Simulation summary

transition-state theory on r²SCAN+rVV10 (no better than guessing on published processes) predicts that the initial uptake of Mo(CO)6 after the inhibitor benzotriazole (100 Pa; a layer with a one-molecule gap in each cell wherever it stays) on clean W(110) vs. a-Si3N4, σ(NH2) = 4.3 nm⁻², σ(NH) = 4.3 nm⁻² (partial pressure of the precursor: 10 Pa) (remark: this method missed its lab check on sticking probabilities; first steps on ideal surfaces, not a film's selectivity; one patch of a glass that a learned potential made; the slab has a lower form; this approach missed its lab check on selectivity; uptake on Si3N4 may be too high; uptake on W(110) may be too high) has a log10 of the relative uptake rate on W(110) versus Si3N4 at 150 °C of 13.4, a log10 of the relative uptake rate on W(110) versus Si3N4 at 250 °C of 11.6 and a log10 of the relative uptake rate on W(110) versus Si3N4 at 350 °C of 10.3.